DFT results

Crystal & Case & Theory & Remark & Fermi level, counted upwards from the conduction band minimum, at which the ion takes two electrons and parts into a neutral O vacancy and a distant ion (charge +1) [eV] \\
\hline
one F atom replacing one O atom in amorphous In-Ga-Zn oxide (In:Ga:Zn atomic ratio 2:1:1) & O site whose first coordination shell was Ga, Ga, Zn and In at 1.86, 1.88, 2.10 and 2.14 Å, respectively & r2SCAN & a learned potential made the glass; not checked against measurements; one site in one model; includes a lasting rearrangement of the glass & 0.90 \\